r2SCAN gives an additional H atom in a-Ir₄₅Ta₅₅ (mean over cells, most stable site half filled in equilibrium with ideal H2 gas) (remark: this method missed its lab check on diffusion barriers; a learned potential made the glass) a log10 gas pressure (bar, 25 °C) of -6.7, a log10 gas pressure (bar, 100 °C) of -4.0 and a log10 gas pressure (bar, 400 °C) of 1.0.

PBEsol on rescaled r2SCAN geometries gives an additional Cl atom in a-Ti₄₂Si₈N₅₀ (mean over cells, most stable site half filled in equilibrium with ideal Cl2 gas) (remark: not checked against measurements; a most stable site has a host atom moved to another place, and a lower one may have been missed; the glass itself settled at a site, which makes this unsure; a site's energy may be too low, if the glass itself settled; a learned potential made the glass) a log10 gas pressure (bar, 25 °C) of -54.8, a log10 gas pressure (bar, 100 °C) of -42.0 and a log10 gas pressure (bar, 400 °C) of -19.3.